Compound  Space group  Theory  Remark  Bulk modulus B [GPa]
strontium iridium rhodium oxide (SrIrRhO6)  P312, #149  DFT-PBEsol  -  96
AlNO4  I-4, #82  MACE-MPA-0 (machine-learned potential)  -  66
Pd-Hf-Sn compound Pd6HfSn  Fm-3m, #225  DFT-PBEsol  -  194
La2B2O4SeS  Cm, #8  SevenNet-0 (machine-learned potential)  -  45
Ba-Zn-Ga-Sn compound BaZnGaSn2  I-4m2, #119  PET-MAD-S 1.6 (machine-learned potential)  -  42
LiY2AuO2Te2  P-4m2  MACE-MPA-0 (machine-learned potential)  -  66
Ba2Au2Ag2Sn3Ge  C2, #5  PET-OMat-S (machine-learned potential)  -  52
Cr-Au compound CrAu5  P4/mmm, #123  MACE-MPA-0 (machine-learned potential)  not the ground state  127